Calculated properties

Formula & Space group & System & Method & Result & observed \\
\hline
Zr3C2 & Fddd & - & DFT-r2SCAN & theoretical density 6.28 g/cm3; formation energy ΔE_cp relative to the most competing phases -15 meV atom⁻¹; atomisation energy per atom 7.35 eV per atom; N(E_F) 0.29 per eV per atom & - \\
CaSiN2 & I-42d, tetragonal & - & DFT-PBEsol & theoretical density 3.36 g/cm3 & - \\
Hg3GaSn2F9 & P-1, triclinic & - & DFT-r2SCAN & theoretical density 6.07 g/cm3; formation energy ΔE_cp relative to the most competing phases 107 meV atom⁻¹; atomisation energy per atom 3.30 eV per atom & - \\
LiRhBeGe & F-43m, cubic & - & DFT-r2SCAN & theoretical density 6.61 g/cm3; formation energy ΔE_cp relative to the most competing phases 127 meV atom⁻¹; atomisation energy per atom 4.07 eV per atom; N(E_F) 0.35 per eV per atom & - \\
gamma-MgAgSb & - & - & DFT-r2SCAN & theoretical density 6.11 g/cm3; formation energy ΔE_cp relative to the most competing phases 20 meV atom⁻¹; atomisation energy per atom 2.64 eV per atom; N(E_F) 0.12 per eV per atom & - \\
Ba(SeCN)2 & C2/c, monoclinic & - & r2SCAN+rVV10 & theoretical density 3.66 g/cm3; formation energy ΔE_cp relative to the most competing phases 263 meV atom⁻¹; atomisation energy per atom 5.12 eV per atom & - \\
RbI3Cl2 & P21/m, monoclinic & - & r2SCAN+rVV10 & theoretical density 3.95 g/cm3; atomisation energy per atom 2.16 eV per atom & - \\
MgHg2ZnS4 & I-4 & - & DFT-r2SCAN & theoretical density 5.50 g/cm3; formation energy ΔE_cp relative to the most competing phases 31 meV atom⁻¹; atomisation energy per atom 2.74 eV per atom & - \\
CsCl3 & Pnma, orthorhombic & - & r2SCAN+rVV10 & theoretical density 3.04 g/cm3; formation energy ΔE_cp relative to the most competing phases -21 meV atom⁻¹; atomisation energy per atom 2.51 eV per atom & - \\
Zn2FeTaO6 & R3, rhombohedral & - & r2SCAN+U & theoretical density 7.21 g/cm3; formation energy ΔE_cp relative to the most competing phases 36 meV atom⁻¹ & - \\
K4BaP2Se & I4/mcm, tetragonal & - & r2SCAN+rVV10 & theoretical density 2.92 g/cm3; formation energy ΔE_cp relative to the most competing phases 62 meV atom⁻¹; atomisation energy per atom 2.87 eV per atom & - \\
rock-salt InSb & Fm-3m & - & r2SCAN+rVV10 & theoretical density 7.08 g/cm3; formation energy ΔE_cp relative to the most competing phases 146 meV atom⁻¹; atomisation energy per atom 2.78 eV per atom; N(E_F) 0.59 per eV per atom & InSb (F-43m): cohesive energy 128 kcal/mol (four-coordinate structure); InSb (cubic, F-43m): density 5.775 g/cm³ (300 K) \\
Ge2SiSe4 & Pc, monoclinic & - & DFT-r2SCAN & theoretical density 3.97 g/cm3; formation energy ΔE_cp relative to the most competing phases 49 meV atom⁻¹; atomisation energy per atom 3.53 eV per atom & - \\
YNi4B & P6/mmm & - & DFT-r2SCAN & theoretical density 7.62 g/cm3; formation energy ΔE_cp relative to the most competing phases -31 meV atom⁻¹; atomisation energy per atom 5.28 eV per atom; N(E_F) 0.38 per eV per atom & - \\
LiGe2BrCl2 & P-3m1 & - & r2SCAN+D4 & theoretical density 3.12 g/cm3; formation energy ΔE_cp relative to the most competing phases 50 meV atom⁻¹ & - \\
TlYSnCl6 & P3, trigonal & - & r2SCAN+rVV10 & theoretical density 4.69 g/cm3; atomisation energy per atom 3.88 eV per atom & - \\
Ti2O3 & P-4m2, tetragonal & - & DFT-PBEsol & theoretical density 5.30 g/cm3; N(E_F) 0.22 per eV per atom & Ti2O3 (corundum type, R-3c): density 4486 kg/m³, or 4.486 g/cm³ \\
LiPd & Cmmm, orthorhombic & - & DFT-r2SCAN & theoretical density 6.83 g/cm3; formation energy ΔE_cp relative to the most competing phases 21 meV atom⁻¹; atomisation energy per atom 3.23 eV per atom; N(E_F) 0.27 per eV per atom & - \\
Cs2RbBeI5 & I4/mcm & - & r2SCAN+rVV10 & theoretical density 4.23 g/cm3; atomisation energy per atom 2.92 eV per atom & - \\
BaO4H2 & Pccn, orthorhombic & - & DFT-r2SCAN & theoretical density 4.03 g/cm3; formation energy ΔE_cp relative to the most competing phases 188 meV atom⁻¹; atomisation energy per atom 3.79 eV per atom & BaO4H2 (phase not stated): density 4.04 g/cm³ (monoclinic) \\
Cu2CdSiS4 & Pmn21, orthorhombic & - & DFT-r2SCAN & theoretical density 4.30 g/cm3; formation energy ΔE_cp relative to the most competing phases -17 meV atom⁻¹; atomisation energy per atom 3.81 eV per atom & density 4.27 g/cm³ (orthorhombic, X-ray density) \\
BaAlGe & P-6m2, hexagonal & - & rev-vdW-DF2 & theoretical density 4.67 g/cm3; N(E_F) 0.54 per eV per atom & - \\
NaScF4 & P4/nbm, tetragonal & - & DFT-PBEsol & theoretical density 3.31 g/cm3 & - \\
Sb2TeSe2 & P-3m1 & - & r2SCAN+rVV10 & theoretical density 5.96 g/cm3; formation energy ΔE_cp relative to the most competing phases 52 meV atom⁻¹; atomisation energy per atom 2.89 eV per atom & - \\
CaSbI2 & P-3m1 & - & rev-vdW-DF2 & theoretical density 4.48 g/cm3; formation energy ΔE_cp relative to the most competing phases 47 meV atom⁻¹ & - \\
K2Sn(BO3)2 & R-3m, rhombohedral & - & r2SCAN+rVV10 & theoretical density 3.87 g/cm3; formation energy ΔE_cp relative to the most competing phases -1 meV atom⁻¹; atomisation energy per atom 5.53 eV per atom & - \\
CsCl-type LaSb & Pm-3m & - & r2SCAN+rVV10 & theoretical density 7.02 g/cm3; atomisation energy per atom 4.73 eV per atom; N(E_F) 0.481 per eV per atom & LaSb (Fm-3m): cohesive energy 913 kJ/mol (heats of formation) \\
BiSBr & Pnma & - & PBE+D3 & theoretical density 5.93 g/cm3 & density 6.83 g/cm³ (298 K, X-ray) \\
HfTi2S6 & R-3 & - & DFT-r2SCAN & theoretical density 4.04 g/cm3; formation energy ΔE_cp relative to the most competing phases 14 meV atom⁻¹; atomisation energy per atom 5.30 eV per atom & - \\
SnAs3 & R-3m, rhombohedral & - & DFT-r2SCAN & theoretical density 5.84 g/cm3; formation energy ΔE_cp relative to the most competing phases 0 meV atom⁻¹; atomisation energy per atom 3.01 eV per atom; N(E_F) 0.22 per eV per atom & - \\
Tl2(IO3)I & P-1, triclinic & no spin & r2SCAN+rVV10 & theoretical density 7.18 g/cm3; atomisation energy per atom 2.92 eV per atom & - \\
Heusler MgPd2Sb & - & - & DFT-PBE & theoretical density 8.48 g/cm3; formation energy ΔE_cp relative to the most competing phases -20 meV atom⁻¹; atomisation energy per atom 3.50 eV per atom; N(E_F) 0.34 per eV per atom & - \\